Simulation summary

[DFT (PBEsol)] Ba2O6TiZr [Fm-3m, No. 225] (remark: doubtful: the cell and its end members may not have kept one structure): mixing energy relative to BaZrO3 and BaTiO3 in the Pm-3m structure = -3.647 meV/atom